Relaxed structures from a DFT study of these cases:
- a (001) superlattice of perovskite SrTiO3 and LaScO3; 1 and 1 cation planes in turn, stress-free
- perovskite LaScO3; stress-free

They can include metastable forms, forms that only their symmetry keeps from distorting, and reference structures, such as a clean host or a free molecule. Many lattices were held, and may come from another functional. Learned potentials proposed many of the starting structures, and made any amorphous part.

A crystal, started in the perovskite structure (4 La, 24 O, 4 Sc, 4 Sr and 4 Ti atoms), loosely relaxed in PBEsol with the lattice free:
40
Lattice="7.9394 0.0052 -0.0036 0.0052 7.93 0.0032 -0.0036 0.0032 7.9267" pbc="T T T"
O 5.756 1.743 0.113
O 2.219 2.275 0.122
O 2.238 5.699 0.122
O 5.763 6.228 0.11
Sr 3.888 7.913 0.15
Sr 7.817 7.908 0.107
O 1.867 0.029 1.729
O 0.025 2.181 1.821
O 5.736 4 1.794
O 0.033 5.762 1.805
Ti 1.888 1.911 1.957
Ti 5.891 1.901 1.992
Ti 1.916 5.885 1.977
Ti 5.893 5.874 1.967
O 6.151 0.037 2.28
O 3.998 1.822 2.28
O 4.002 6.124 2.288
O 2.108 4.002 2.374
O 1.773 1.683 3.886
O 6.211 2.316 3.863
La 0.018 3.949 3.93
La 4.055 3.943 3.903
O 6.252 5.67 3.864
O 1.767 6.303 3.882
La 3.802 7.915 4.045
La 7.84 7.921 4.145
O 5.642 0.006 5.46
O 3.978 2.384 5.629
O 3.981 5.555 5.601
O 1.554 3.969 5.666
Sc 1.986 1.975 5.989
Sc 5.957 1.984 5.971
Sc 5.96 5.948 5.967
Sc 1.99 5.955 5.985
O 0.004 1.517 6.068
O 6.345 3.97 6.143
O 0.01 6.409 6.074
O 2.507 7.932 6.074
Sr 4.073 3.951 7.794
Sr 0.101 3.945 7.885

A crystal, started in the perovskite structure (LaScSrTiO6), relaxed in PBEsol with the lattice free:
{"group": "Pc", "cell": {"a": 7.918, "b": 5.61, "c": 5.629, "beta": 90.05}, "sites": [["La", "2a", 0.5068, 0.2534, 0.5366], ["O", "2a", 0.0149, 0.3091, 0.0028], ["O", "2a", 0.2242, 0.0128, 0.7294], ["O", "2a", 0.2927, 0.4811, 0.2615], ["O", "2a", 0.4885, 0.1782, 0.9797], ["O", "2a", 0.7003, 0.4562, 0.2928], ["O", "2a", 0.7692, 0.0573, 0.6918], ["Sc", "2a", 0.7553, 0.2479, 0.0021], ["Sr", "2a", 0.0052, 0.247, 0.4901], ["Ti", "2a", 0.2505, 0.2461, 0.0221]]}

A crystal, started in the perovskite structure (LaScSrTiO6), relaxed in r2SCAN+rVV10 with the lattice free:
{"group": "Pc", "cell": {"a": 7.94, "b": 5.631, "c": 5.633, "beta": 90.19}, "sites": [["La", "2a", 0.5066, 0.2519, 0.531], ["O", "2a", 0.015, 0.3064, 0.0005], ["O", "2a", 0.2255, 0.0069, 0.7352], ["O", "2a", 0.2902, 0.4864, 0.2561], ["O", "2a", 0.4884, 0.1827, 0.9827], ["O", "2a", 0.704, 0.4551, 0.2945], ["O", "2a", 0.7679, 0.0559, 0.6936], ["Sc", "2a", 0.7554, 0.2481, 0.0021], ["Sr", "2a", 0.0049, 0.2476, 0.4931], ["Ti", "2a", 0.2497, 0.2468, 0.0203]]}

A crystal, started in the perovskite structure (LaScSrTiO6), relaxed in LDA with the lattice free:
{"group": "Pc", "cell": {"a": 7.857, "b": 5.559, "c": 5.561, "beta": 90.18}, "sites": [["La", "2a", 0.506, 0.2529, 0.5339], ["O", "2a", 0.0145, 0.3096, 0.0039], ["O", "2a", 0.2245, 0.0122, 0.733], ["O", "2a", 0.2917, 0.4843, 0.2623], ["O", "2a", 0.4892, 0.1801, 0.9833], ["O", "2a", 0.7007, 0.4563, 0.293], ["O", "2a", 0.7695, 0.0577, 0.6915], ["Sc", "2a", 0.7557, 0.2484, 0.0021], ["Sr", "2a", 0.0053, 0.2464, 0.4885], ["Ti", "2a", 0.2502, 0.247, 0.0177]]}
